1. ordered HfSe1.5Te0.5 (P3m1, No. 156): r2SCAN+D3(BJ) density of states within about 0.4 eV of the Fermi level 0.142 states/eV per atom
2. YSeF (P4/nmm), neutral Se vacancy, 24-atom cell, from the pure elements: DFT (PBEsol) formation energy 3.93 eV
3. TaRh7 (Fm-3m, No. 225), Ru at the Rh position (next to 12 Rh), site fraction 1/28: DFT (PBEsol) density of states within about 0.4 eV of the Fermi level 0.978 states/eV per atom
4. Ba2Ca2PBiO (I4mm, No. 107): optB88-vdW computed widest gap near the Fermi level 0.327 eV, computed gap between filled and empty levels 0.327 eV
5. BaPdTe (I41md, No. 109): PET-OMat-S (machine-learned potential) bulk modulus 51 GPa
6. LaAu2Ag2(100) slab (I4/mmm, No. 139), 6.0 Å thin film: r2SCAN+SOC (remark: doubtful: it includes the strain energy of another functional's geometry) surface energy 1.11 J/m²
7. TiSi2NbC4 (P3m1, No. 156), neutral C monovacancy (next to 3 Si and 1 Ti), 32-atom cell, μ_i = μ_i(pure element): hybrid DFT (HSE06) (remark: doubtful: it includes the strain energy of another functional's geometry) formation energy 2.55 eV
8. Cu6InO8 (I4/mmm), S substituting for O, 1 in 16: DFT-LDA (remark: doubtful: it includes the strain energy of another functional's geometry) substitution energy 2.59 eV
9. PtOF2 (Pca21, No. 29): rVV10 mean electron effective mass 2.56 electron masses
10. Sr2LaSbO6 (P21/c), neutral Sb vacancy, 40-atom cell, from the pure elements: SevenNet-0 (machine-learned potential) formation energy 12.60 eV
11. NaTaOCl4 (C2/m, No. 12), 2D sheet, thickness of 2 layers: r2SCAN+D3(BJ) (remark: doubtful: two programs disagree under rev-vdW-DF2) hole mass (harmonic mean over directions) 2.836 m_e
12. Ni2In3 (P-3m1, No. 164), Na at the Ni position, site fraction 1/12: MS-B86bl (remark: doubtful: it includes the strain energy of another functional's geometry) substitution energy 1.73 eV